Within r2SCAN+rVV10, RbCuUSe3 in Cmcm is found to have a magnitude of the U spin magnetic moment with spin-orbit coupling of 1.88 μ_B and a net spin magnetic moment including spin–orbit interaction of 1.90 μB per formula unit.
Sc12Os3Br16 in P-1 was studied in r2SCAN+rVV10, where its magnitude of the Sc spin magnetic moment with spin-orbit coupling equals 0.15 μ_B and its net spin magnetic moment including spin–orbit interaction equals 3.72 μB per formula unit.
Cs2KUS4 in P2/m was studied in r2SCAN+rVV10, where its magnitude of the U spin magnetic moment with spin-orbit coupling equals 1.07 μ_B.
Within r2SCAN, Rh2Pd3Pt3 in Immm is found to have a magnitude of the Rh spin magnetic moment with spin-orbit coupling of 1.13 μ_B and a net spin magnetic moment including spin–orbit interaction of 4.34 μB per formula unit.